Calculated properties

| formula | symmetry | system | method | remark | result |
|---|---|---|---|---|---|
| TlSnBr3 | R3c, no. 161 | mercury incorporated on the thallium sublattice (HgTl), sublattice concentration 1/6 | DFT (r2SCAN) | doubtful: the moment doesn't fit the electron count, so bands are partly filled on this k-mesh | computed largest energy gap near the Fermi level 1.007 eV; computed energy gap between occupied and unoccupied states 0.000 eV |
| MoAl5 | C2/c | Sr substituting for Mo, 1 in 6 | DFT (PBEsol) | - | ΔE_sub 3.80 eV |
| RhCo4Ga5 | P4/mmm, no. 123 | - | DFT (r2SCAN) | doubtful | near-E_F spin polarization 31.04 %; isotropic shear modulus μ (Hill approximation) 77.18 GPa; Hill-averaged Young's modulus 203.7 GPa; c11 260.6 GPa; c12 149.1 GPa; c13 163.1 GPa |
| MnCoGa (110) | I4mm, no. 107 | slab thickness = 10.4 Å | hybrid DFT (HSE06) | - | work function Φ 4.54 eV |